Relaxed structures from a DFT study of the reaction TaBr5* → TaBr4* + Br* on Al-terminated Al3Ta(110) precovered with 5.0 C2H5 per nm²

They can include metastable forms and reference structures, such as a clean host or a free molecule. Learned potentials proposed many of the starting structures, and made any amorphous part.

A slab (Al66C14H35Ta18), relaxed in rev-vdW-DF2 with the first 48 atoms held:
133
Lattice="10.8783 0 0 -2.7196 12.8247 0 0 0 30" pbc="T T F"
Al 1.36 2.138 6
Al 4.079 2.138 6
Al 6.799 2.138 6
Al 9.518 2.138 6
Al -1.36 6.412 6
Al 1.36 6.412 6
Al 4.079 6.412 6
Al 6.799 6.412 6
Al -1.36 10.687 6
Al 1.36 10.687 6
Al 4.079 10.687 6
Al 6.799 10.687 6
Al 0 0 7.36
Ta 2.72 0 7.36
Al 5.439 0 7.36
Ta 8.159 0 7.36
Ta 0 4.275 7.36
Al 2.72 4.275 7.36
Ta 5.439 4.275 7.36
Al 8.159 4.275 7.36
Al 0 8.55 7.36
Ta 2.72 8.55 7.36
Al 5.439 8.55 7.36
Ta 8.159 8.55 7.36
Al 1.36 2.138 8.72
Al 4.079 2.138 8.72
Al 6.799 2.138 8.72
Al 9.518 2.138 8.72
Al -1.36 6.412 8.72
Al 1.36 6.412 8.72
Al 4.079 6.412 8.72
Al 6.799 6.412 8.72
Al -1.36 10.687 8.72
Al 1.36 10.687 8.72
Al 4.079 10.687 8.72
Al 6.799 10.687 8.72
Ta 0 0 10.079
Al 2.72 0 10.079
Ta 5.439 0 10.079
Al 8.159 0 10.079
Al 0 4.275 10.079
Ta 2.72 4.275 10.079
Al 5.439 4.275 10.079
Ta 8.159 4.275 10.079
Ta 0 8.55 10.079
Al 2.72 8.55 10.079
Ta 5.439 8.55 10.079
Al 8.159 8.55 10.079
Al 4.069 2.131 11.337
Al -1.356 6.41 11.365
Al 4.069 6.414 11.369
Al -1.349 10.697 11.377
Al 6.816 10.694 11.375
Al 6.772 2.113 11.474
Al 9.508 2.147 11.462
Al 1.364 2.158 11.475
Al 1.355 6.422 11.499
Al 6.8 6.403 11.49
Al 1.366 10.673 11.47
Al 4.105 10.673 11.467
Ta 2.728 0.002 12.722
Ta -0.038 4.296 12.732
Ta 5.386 4.259 12.743
Ta 2.759 8.547 12.746
Ta 5.466 12.815 12.715
Ta 8.19 8.562 12.757
Al 0.019 0.14 13.038
Al 8.108 4.2 13.046
Al 2.662 4.313 12.987
Al 0.05 8.544 13.006
Al 5.469 8.567 13.007
Al 2.738 12.704 12.983
Al 4.053 2.114 13.91
Al -1.353 6.385 13.948
Al 4.075 6.427 13.959
Al -1.349 10.74 13.976
Al 6.859 10.736 13.968
Al 6.735 2.04 14.284
Al 9.491 2.133 14.281
Al 1.364 2.236 14.312
Al 6.796 6.402 14.329
Al 1.363 10.602 14.323
Al 4.151 10.704 14.294
Al 1.354 6.413 14.362
H 5.027 1.047 16.012
C 5.98 1.603 16.142
H 2.735 0.252 16.334
C 9.419 2.214 16.314
C 1.938 2.283 16.264
H 2.914 2.803 16.322
C 6.849 6.409 16.348
C 1.124 10.479 16.337
C 4.482 10.79 16.299
C 1.452 6.515 16.378
H 5.338 11.474 16.449
H -0.487 4.159 16.537
H 8.631 4.238 16.549
H -0.557 9.074 16.473
H -1.048 10.783 16.518
H 6.663 0.846 16.567
H 3.637 6.485 16.599
H 1.321 7.586 16.617
H 5.642 8.964 16.58
H 10.268 1.608 16.669
H 8.518 1.692 16.667
H 5.178 3.579 16.659
H 6.868 5.351 16.654
H 5.875 6.793 16.696
H 8.977 6.787 16.728
H 7.984 8.251 16.699
H 1.872 9.75 16.69
H 3.614 11.301 16.748
H 1.242 2.929 16.822
H 0.581 5.994 16.81
H 3.902 8.747 16.819
C -0.261 10.07 16.839
H 1.413 11.453 16.767
C 2.06 0.903 16.912
C 9.487 3.63 16.879
H 2.868 4.911 16.868
H 1.089 0.383 16.958
C 2.74 5.993 17.021
C 7.985 7.192 17.005
C 4.737 9.448 16.979
C 5.767 2.765 17.114
H 6.725 3.202 17.433
H 2.45 0.958 17.943
H -0.316 10.042 17.941
H 5.235 2.443 18.026
H 9.492 3.642 17.984
H 2.773 6.179 18.109
H 7.929 7.163 18.108
H 4.877 9.55 18.069
